Task: estimate the r2SCAN on HSE06 geometries result for the Y–vacancy complex (YZr–VO) in monoclinic ZrO<sub>2</sub> in P2<sub>1</sub>/c, No. 14 (charge 0, spin 1/2, on the O site with 3 Zr at a mean 2.09 Å, about C1 symmetry, nucleus: Y with 6 O at 2.16 to 2.29 Å, part of the defect, 4.08 Å from the atom with the most spin) (remark: hardly checked against measurements for such a metal; the isotropic part lacks core polarization).
Answer: isotropic ⁸⁹Y hyperfine coupling a -38.2 MHz and axial ⁸⁹Y hyperfine coupling b (A∥ = a + 2b) -4.40 MHz

Task: estimate the r2SCAN on HSE06 geometries result for the O–O complex (O<sub>i</sub>–O<sub>i</sub>) in cubic Y<sub>2</sub>O<sub>3</sub> in Ia-3, No. 206 (charge -1, spin 1/2, about C1 symmetry, nucleus: Y with 7 O at 2.23 to 2.37 Å, 2.26 Å from the atom with the most spin) (remark: this charge is never the stable one; the isotropic part lacks core polarization).
Answer: isotropic ⁸⁹Y hyperfine coupling a 6.72 MHz and axial ⁸⁹Y hyperfine coupling b (A∥ = a + 2b) -0.52 MHz

Task: estimate the r2SCAN on HSE06 geometries result for the Ge–Y complex (GeAl–YAl) in corundum (Al<sub>2</sub>O<sub>3</sub>) (charge 0, spin 1/2, about C3 symmetry, nucleus: Y with 6 O at 2.07 to 2.27 Å, part of the defect, 2.98 Å from the atom with the most spin) (remark: this charge is never the stable one; the isotropic part lacks core polarization).
Answer: isotropic ⁸⁹Y hyperfine coupling a 2.18 MHz and axial ⁸⁹Y hyperfine coupling b (A∥ = a + 2b) -0.09 MHz

Q: What does r2SCAN on HSE06 geometries give for Y on Hf's site in HfO2 in Pca21 (charge +1, spin 1, about C1 symmetry, nucleus: Y with 7 O at 2.14 to 2.41 Å, part of the defect, 4.63 Å from the atom with the most spin) (remark: a lower, rearranged state exists; the defect's images may have set the spin's place; the electron may be partly the host's own; the isotropic part lacks core polarization)?
A: The isotropic ⁸⁹Y hyperfine coupling a is -0.80 MHz and the axial ⁸⁹Y hyperfine coupling b (A∥ = a + 2b) is -0.70 MHz.